First-principles data

Task: estimate the r²SCAN result for Ni₆Cu₅Ga intermetallic (Immm, #71).
Answer: number of electrons in occupied 3d states per Ni atom 8.9, occupied Ni 3d band centre relative to EF -1.50 eV, number of electrons in occupied 3d states per Cu atom 9.7, occupied Cu 3d band centre relative to EF -2.93 eV, number of electrons in occupied 4s states per Ga atom 1.3 and occupied Ga 4s band centre relative to EF -7.56 eV